crystal	space group	case	functional	remark	substitutional energy [eV]
Cu2ZnSiS4	Pmn21, no. 31	copper-site tin (Sn(Cu)), substitution level 1/8	HSE06	doubtful: it includes the strain energy of another functional's geometry	3.3